Calculated properties

formula  space group  method  remark  result
Na₂InPb  F-43m, cubic  SevenNet-l3i5 (machine-learned potential)  without LO-TO splitting  highest Γ-point phonon frequency 132 cm⁻¹
Ge2SiC  R3m  PBE  -  atomic volume 16.3 Å³/atom